Computed values

TiBr3 [P-1] / r²SCAN+U+rVV10 and HSE06 / static dielectric constant κ: 6.8
Ba2MgSi2O7 [C2/c] / r2SCAN / average on-site force constant of Ba: 99 N/m / average on-site force constant of Mg: 222 N/m / average on-site force constant of Si: 741 N/m / average on-site force constant of O: 283 N/m
Ba4Mn3O10 [Cmce] / r²SCAN+U / rms vibrational amplitude of O in the a direction at 298 K: 0.085 Å / rms vibrational amplitude of O in the b direction at 298 K: 0.085 Å / 298 K rms displacement ⟨u_c²⟩^(1/2) of oxygen atoms: 0.091 Å
CuAlS2 [P-4m2], hole-type charge carriers / r²SCAN+SOC / Seebeck coefficient α for a doping density of 1e+18/cm³ at 600 K: 707 uV/K / Seebeck coefficient α for a doping density of 1e+19/cm³ at 600 K: 509 uV/K / Seebeck coefficient α for a doping density of 1e+20/cm³ at 600 K: 317 uV/K / Seebeck coefficient α for a doping density of 1e+21/cm³ at 600 K: 159 uV/K
Ba(O2)2 [C2/c] / r2SCAN / total magnetic moment per atom: 0.40 μB per atom
LaYO2 [R-3m] / r²SCAN+SOC (remark: The undoped crystal's own electrons and holes change the coefficient by 10 μV/K or more up to 10²⁰ per cm³ at 300 K, up to 10²¹ at 600 K and up to 10²¹ at 900 K, and the second set's often at heavier doping and lower temperature too. Those values, of which some even have their sign reversed, hang on the overlap, and on giving electrons and holes the same relaxation time. r2SCAN can close a real gap. HSE06 gives these bands no gap) / Seebeck coefficient S_a of the undoped material at 300 K: -13 uV/K / Seebeck coefficient S_a of the undoped material at 600 K: -15 uV/K / Seebeck coefficient S_a of the undoped material at 900 K: -12 uV/K / intrinsic c-axis thermopower at 300 K: -19 uV/K / intrinsic c-axis thermopower at 600 K: -46 uV/K / intrinsic c-axis thermopower at 900 K: -61 uV/K
normal spinel Mg2TiO4 [Fd-3m] / r2SCAN / effective longitudinal optical phonon frequency: 91 meV
MgAlON [Pca2_1] / r2SCAN / elastic tensor component C11: 294 GPa / elastic tensor component C12: 111 GPa / elastic tensor component C13: 101 GPa / elastic tensor component C22: 277 GPa / elastic tensor component C23: 96.7 GPa / elastic tensor component C33: 267 GPa
KBePO4 [Pna2_1] / r2SCAN / max. phonon frequency: 1257 cm-1 / frequency of the highest longitudinal optical (LO) mode at the Γ point: 1257 cm-1 / average phonon wavenumber: 507 cm-1 / first-moment Debye temperature: 973 K / largest frequency gap in the phonon band structure: 205 cm-1 / zero-point vibrational energy: 94.4 meV atom⁻¹
AgMg3(CO3)4 [C2], 300 K / r2SCAN / κ_L along a: 3.9 W/m·K / b-axis lattice thermal conductivity: 3.1 W/m·K / lattice thermal conductivity along the c axis: 4.4 W/m·K
Bi7Ta3O18 [P1] / r2SCAN (remark: signs depend on the cell's orientation) / SHG tensor component d32: -1.42 pm/V / SHG tensor component d12: 1.10 pm/V / SHG tensor component d13: 0.90 pm/V / SHG tensor component d11: -0.88 pm/V / SHG tensor component d31: -0.59 pm/V / SHG tensor component d33: -0.58 pm/V
Ba2SrSc2O6 [I4/mmm], 600 K / r2SCAN / frequency below which phonons contribute 50% of κ_L: 71 cm-1 / frequency below which phonons contribute 90% of κ_L: 362 cm-1
C5H12CuIN2S [P-1] / HSE06 / high-frequency dielectric constant ε_∞: 3.06 / index of refraction (n): 1.75 / optical birefringence: 0.214 / sub-bandgap reflectance: 0.074 / optical polarizability: 23.2 Å³ per formula unit
Rb2Cr2O7 [C2/c] / r2SCAN / high-frequency dielectric constant ε_∞: 2.76 / ε_ionic: 3.48 / index of refraction (n): 1.66 / optical birefringence: 0.093 / sub-bandgap reflectance: 0.062 / optical polarizability: 17.3 Å³ per formula unit [lab value: Rb2Cr2O7 (phase not stated): refractive index 1.824 (at 589 nm, greatest principal value)]
Cu2CdIn2Se5 [Cm], hole-type charge carriers / r²SCAN+SOC (remark: The undoped crystal's own electrons and holes change the coefficient by 10 μV/K or more up to 10¹⁹ per cm³ at 300 K, up to 10²⁰ at 600 K and up to 10²⁰ at 900 K, and the second set's often at heavier doping and lower temperature too. Those values, of which some even have their sign reversed, hang on the gap, and on giving electrons and holes the same relaxation time. r2SCAN can close a real gap. HSE06 gives these bands a gap of 0.58 eV) / Seebeck coefficient α for a doping density of 1e+18/cm³ at 600 K: -42 uV/K / Seebeck coefficient α for a doping density of 1e+19/cm³ at 600 K: 9 uV/K / Seebeck coefficient α for a doping density of 1e+20/cm³ at 600 K: 152 uV/K / Seebeck coefficient α for a doping density of 1e+21/cm³ at 600 K: 81 uV/K
beta-Na2ThF6 / r2SCAN / mass-specific isochoric heat capacity at 298 K: 0.508 J/g·K